Simulation summary

| crystal | space group | theory | B0 [GPa] |
|---|---|---|---|
| InGa4As4Sb | Imm2 | GGA-PBEsol | 62 |
| TiNi5 | Cmmm | r²SCAN | 217 |
| La2PdRh | Pm | r²SCAN | 76 |
| MgBe3Po4 | P-43m | HSE | 46 |
| Sc2ZrN2 | R-3m | PET-OMat-S (machine-learned potential) | 126 |
| Cs2CaZn2SeS3 | Cm | GGA-PBEsol | 31 |
| RuNi3Pt2 | Amm2 | SevenNet-0 (machine-learned potential) | 240 |
| CaIrGaAl | R3m | MACE-MPA-0 (machine-learned potential) | 67 |